Simulation summary

formula	space group	method	result
monoclinic Sc2HfNb3N6	#12	r2SCAN	bare intraband plasma frequency ħω_p 5.01 eV; minimum unscreened plasma energy over polarizations 3.31 eV; energy of the lowest-lying plasmon 15.40 eV; plasmonic figure of merit −ε′/ε″ at 633 nm 0.53; solar energy absorption of an opaque layer 33 %; VLT (10 nm film) 29 %
trigonal LaRhSbO6	#149	r2SCAN	⟨V_Bader⟩(La) 19.4 Å^3; ⟨V_Bader⟩(Rh) 11.0 Å^3; ⟨V_Bader⟩(Sb) 9.1 Å^3; ⟨V_Bader⟩(O) 14.1 Å^3
tetragonal Ni2FeGe	#123	r2SCAN	principal EFG component V_zz at the Ge site 2.68 ×10²¹ V/m²; asymmetry parameter of the electric field gradient at Ge 0.00; size of the Ge NMR quadrupolar coupling C_Q 12.7 MHz; highest Ge NQR frequency 2.11 MHz
Sr3Pd2Zn4	C2/m	r2SCAN	Pd 4d orbital occupancy per atom 9.7; Pd 4d-band center vs. E_F (occupied states) -2.84 eV; Zn 3d orbital occupancy per atom 10; Zn 3d-band center vs. E_F (occupied states) -7.44 eV
monoclinic Mo2Ga4Al3	#12	r2SCAN	ε_2^inter(3 eV) 23; ε_2^inter(5 eV) 19
Ag5NiBr8	Immm	r²SCAN+U+rVV10	average Bader charge of Ag 0.56 e; average Bader charge of Ni 1.03 e; average Bader charge of Br -0.48 e
orthorhombic SrCd2Br6·8H2O	#18	r²SCAN+rVV10	⟨V_Bader⟩(Sr) 16.8 Å^3; ⟨V_Bader⟩(Cd) 17.1 Å^3; ⟨V_Bader⟩(O) 17.1 Å^3; ⟨V_Bader⟩(H) 2.0 Å^3; ⟨V_Bader⟩(Br) 35.2 Å^3
monoclinic Eu2GeSe4	#4	r²SCAN+rVV10	elastic stiffness constant C46 -0.8 GPa